Calculated properties

[DFT (LDA)] orthorhombic Al₃GaP₂As₂ (Fmm2): energy of mixing from Al2PAs and Ga2PAs in the P-4m2 structure = 2.481 meV/atom